Calculated properties

beta-SiC, P_Si-V_Si pair, polytype 3C, defect charge 0, total spin 3/2, point group close to Cs / r²SCAN on HSE06 geometries (remark: such values missed their lab check; not corrected for spin contamination; values under 150 MHz may be the supercell's) / spin-spin dipolar zero-field splitting parameter D 614 MHz / unsigned ZFS E value (electron spin dipolar term only) 9 MHz
MgO in Fm-3m, N on O's site next to a vacancy of Mg, charge +1, spin 1, about Cs symmetry / r²SCAN on HSE06 geometries (remark: such values missed their lab check; not corrected for spin contamination) / spin-spin dipolar zero-field splitting parameter D 41154 MHz / unsigned ZFS E value (electron spin dipolar term only) 211 MHz
h-BN, Be_B-C_N pair, charge state 0, total spin S = 1, near-C₂ᵥ symmetry, experimental lattice constants / r²SCAN on HSE06 geometries (remark: such values missed their lab check; the ground state is unsure; not corrected for spin contamination; values under 150 MHz may be the supercell's) / spin-spin dipolar zero-field splitting parameter D 19309 MHz / unsigned ZFS E value (electron spin dipolar term only) 32 MHz